Fr2TeCl6 [Fm-3m], +0.8% biaxial strain in the (110) plane by DFT (PBEsol) (remark: doubtful) → hole mass (harmonic mean over directions) 2.235 m_e
intermetallic Sc4TiNi5 [P4/mmm] by SG4 → volume 14.9 Å³/atom
β-cristobalite SiO2 [I-42d], -1.2% biaxial strain in the (100) plane by HSE06+BSE → binding energy of the lowest direct exciton 1.317 eV, refractive index at 589 nm with excitons 1.530 [experiment: unstrained SiO2 (amorphous, fused silica): refractive index 1.459 (fiber); unstrained SiO2 (α-quartz, P3121): exciton binding energy 0.6 eV (single crystal, approximate, absorption edge minus first exciton peak)]
CeNi2P2 (cerium nickel phosphide) [I4/mmm], +1.6% biaxial strain in the (100) plane by DFT (PBEsol) (remark: doubtful: the average over energy may be far from the value at the Fermi level itself, and can even change the other way) → density of states within about 0.2 eV of the Fermi level 1.114 states/eV per atom